First-principles data

HSE run on zinc-blende CdS [F-43m], Au on Cd's site (remark: spin-orbit coupling matters here, and is left out; less sure for a partly filled d or f shell) finished: (+2/0) defect level above the top of the valence band = 0.33 eV, (+2/0) defect level below the bottom of the conduction band = 1.78 eV, (0/-1) defect level above the top of the valence band = 0.91 eV, (0/-1) defect level below the bottom of the conduction band = 1.19 eV
r2SCAN with HSE06 band edges + a polaron self-interaction correction run on GaAl3P4 [P-43m, no. 215], substitutional silver on the gallium site, atomically ordered alloy (remark: less sure for a partly filled d or f shell; may be too deep) finished: (-1/-2) defect level above the top of the valence band = 1.38 eV, (-1/-2) defect level below the bottom of the conduction band = 0.92 eV
r²SCAN run on 4H-SiC, complex of substitutional magnesium on the silicon site and substitutional magnesium on the silicon site, Si h site and Si k site, spin polarization 2 μB at q=0, 3 μB at q=-1, metastable atomic arrangement at q=-1 (remark: the spin is unsure; may be a broken-symmetry spin state; this method missed its lab check) finished: (0/-1) defect level above the top of the valence band = 0.41 eV, (0/-1) defect level below the bottom of the conduction band = 2.20 eV
r2SCAN+rVV10 with HSE06 band edges run on antimonselite (Sb2Se3), substitutional lithium on the antimony site, 4c site, 6-fold coordinated by selenium, average site–Se distance 2.95 Å finished: (0/-2) defect level above the top of the valence band = 0.37 eV, (0/-2) defect level below the bottom of the conduction band = 1.04 eV
r²SCAN run on monoclinic ZrO2, substitutional nickel on the zirconium site, N↑ − N↓ equivalent to 2 μB at q = 0 and 1 μB at q = -1 (remark: the same atoms are lower as another defect; the spin is unsure; this method missed its lab check) finished: (0/-1) defect level above the top of the valence band = 0.35 eV, (0/-1) defect level below the bottom of the conduction band = 3.80 eV
r²SCAN run on HfZrO4 [Pc, no. 7], complex of substitutional carbon on the oxygen site and substitutional yttrium on the zirconium site, atomically ordered alloy, global-minimum geometry for each charge state q (remark: its two charges lie on unlike sites or axes; not checked against measurements) finished: (+2/+1) defect level above the top of the valence band = 2.21 eV, dε(+2/+1)/dP, referenced to the VBM = -15 meV/GPa, rate of change with pressure of EC − ET for the (+2/+1) level = 28 meV/GPa
G0W0 from r2SCAN + r2SCAN relaxation energies run on MgZn3Se4 [P-43m, no. 215], substitutional hafnium on the zinc site, atomically ordered alloy (remark: spin-orbit coupling matters here, and is left out; less sure for a partly filled d or f shell; the host's gap may be too narrow; not converged with the cell's size; not checked against measurements) finished: (+2/+1) defect level above the top of the valence band = 2.22 eV, (+1/0) defect level above the top of the valence band = 2.81 eV
HSE run on quartz (SiO2) [P3221, no. 154], complex of substitutional arsenic on the silicon site and a missing silicon atom, charge-state-specific ground-state geometry (remark: depends on the cell's size; not checked against measurements) finished: (+1/0) defect level above the top of the valence band = 2.56 eV, dε(+1/0)/dP, referenced to the VBM = 96 meV/GPa, rate of change with pressure of EC − ET for the (+1/0) level = 9 meV/GPa
DD-r2SCAN run on wurtzite ZnO [P63mc], In on Zn's site next to interstitial H, net spin 1 μB at charge +1 and 0 μB at charge 0, in a metastable form at charge 0 (remark: one charge is never the lowest (negative U); the pair isn't bound at some charges) finished: (+1/0) defect level above the top of the valence band = 2.84 eV, (+1/0) defect level below the bottom of the conduction band = 0.51 eV
HSE run on In3AlAs4 [P-43m, no. 215], substitutional platinum on the indium site, atomically ordered alloy (remark: spin-orbit coupling matters here, and is left out; less sure for a partly filled d or f shell) finished: (+1/0) defect level above the top of the valence band = 0.22 eV, (+1/0) defect level below the bottom of the conduction band = 0.82 eV, (0/-1) defect level above the top of the valence band = 0.63 eV, (0/-1) defect level below the bottom of the conduction band = 0.40 eV
HSE run on monoclinic HfO2, complex of substitutional sulfur on the oxygen site and a missing oxygen atom, first O site 3-coordinate by Hf, mean 2.08 Å, second O site 3-coordinate by Hf, mean 2.08 Å, spin-only moments 0 μB (charge 0) and 1 μB (charge -1), charge 0 in a higher-lying local minimum (remark: one charge is never the lowest (negative U)) finished: (0/-1) defect level above the top of the valence band = 5.34 eV, (0/-1) defect level below the bottom of the conduction band = 0.38 eV
HSE run on wurtzite BeO [P63mc], vacancy of O, net spin 1 μB at charge +1 and 0 μB at charge 0 finished: (+1/0) defect level above the top of the valence band = 4.09 eV, (+1/0) defect level below the bottom of the conduction band = 5.47 eV
r2SCAN with HSE06 band edges run on BN [F-43m, no. 216], substitutional niobium on the boron site (remark: less sure for a partly filled d or f shell; the host's gap may be too narrow) finished: (+1/0) defect level above the top of the valence band = 3.53 eV, (+1/0) defect level below the bottom of the conduction band = 2.26 eV
DD-RSH-CAM run on Mg3CdTe4 [P-43m], Al on Mg's site, an ordered alloy (remark: spin-orbit coupling matters here, and is left out; this method missed its lab check) finished: (+1/-1) defect level above the top of the valence band = 2.98 eV, (+1/-1) defect level below the bottom of the conduction band = 0.38 eV
DD-RSH-CAM run on rhombohedral perovskite LaAlO3, substitutional tungsten on the lanthanum site (remark: spin-orbit coupling matters here, and is left out; less sure for a partly filled d or f shell; r2SCAN misplaces the host's 4f levels; the host's gap may be too wide) finished: (-1/-2) defect level above the top of the valence band = 6.00 eV, (-1/-2) defect level below the bottom of the conduction band = 0.42 eV
r2SCAN+rVV10 with HSE06 band edges run on 2H-MoSe2 [P63/mmc, no. 194], substitutional potassium on the molybdenum site finished: (-1/-2) defect level above the top of the valence band = 0.87 eV, (-1/-2) defect level below the bottom of the conduction band = 0.53 eV